1. YPd2Ge2 (space group I4/mmm), (100) surface, 8.4 Å film: DFT-PBEsol density of states within about 0.2 eV of the Fermi level 0.596 states/eV per atom
2. GaAl6P4As3 (space group Imm2), substitutional silicon impurity at the phosphorus site (site 2 of 2), on 1 of 8 sublattice sites: DFT-HSE06 (remark: doubtful: it includes the strain energy of another functional's geometry) substitution energy 3.0 eV
3. Ba3Cu2O5 (space group Immm), (010) surface, 6.1 Å film: DFT-r2SCAN electron affinity 2.8 eV
4. SrNbIr2Al (space group I-4m2): DFT-HSE06 density of states within about 0.4 eV of the Fermi level 0.646 states/eV per atom
5. Mg3Sc4Ru (space group P4/mmm), neutral hydrogen in an interstitial position, cell size N_atoms = 32: r2SCAN+SOC density of states within about 0.4 eV of the Fermi level 0.715 states/eV per atom
6. Ba2SrAg (space group Pnma), (100) surface, 8.5 Å film: MACE-MPA-0 (machine-learned potential) surface energy 0.3 J/m²
7. Mg2Sn5 (space group P4/mbm): DFT-r2SCAN lattice constant a 10.44 Å, lattice constant c 3.259 Å, density 6.003 g/cm³, mean distance to the nearest neighbour 3.106 Å, shortest distance between two atoms 3.068 Å
8. Cs2PbZn2S4 (space group C2/m): DSH computed widest gap near the Fermi level 2.851 eV, computed gap between filled and empty levels 2.851 eV
9. Ca6Sn2O (space group P-3m1), (0001) facet, 11.3-Å-thick slab: DFT-r2SCAN work function 3.2 eV
10. Ag2N2C2SO (space group Pm): r2SCAN+D3(BJ) energy of formation 0.0 eV per atom
11. B5N4As (space group Imm2), substitutional aluminum impurity at the boron site (next to 3 N), on 1 of 25 sublattice sites: DFT-PBEsol lattice constant a 2.740 Å, lattice constant b 13.93 Å, lattice constant c 3.855 Å, mean distance from the doped site to its 3 nearest neighbours 1.817 Å, change in volume per atom 2.753 %
12. stannite Cu2ZnGeTe4, substitutional tin impurity at the tellurium site, on 1 of 16 sublattice sites: DFT-r2SCAN substitution energy 1.5 eV
13. Ti4TaRu3Cu2 (space group R3m): DFT-HSE06 (remark: doubtful: it includes the strain energy of another functional's geometry) energy of formation -0.5 eV per atom
14. KLiS, (100) film, about 13 Å thick, with Na for the outermost K: HISS+SOC ionization potential 5.6 eV
15. Mn3ReO6 (space group P21/c), (010) surface, 7.8 Å film: r2SCAN+rVV10 (remark: not the ground state; doubtful) net moment 1.3 μB per atom
16. ZrSn3S8 (space group P-3m1), Br substituting for S (site 4 of 4), 1 in 24: HSE06+D3(BJ) computed gap between filled and empty levels 0.000 eV